First-principles data

1. Au1 Pd1 Sn1 (F-43m), on the lattice of AgAuSn: DFT-PBEsol 589 nm reflectivity 56.95 %, refractive index at 589 nm 1.423, k (589 nm) 2.712, refractive index at 193 nm 0.953, k (193 nm) 1.687
2. MnP-type PdSi (Pnma), +2.25% uniaxial strain along [010]: DFT (LDA) N(E) within ~0.2 eV of EF 0.234 states/eV per atom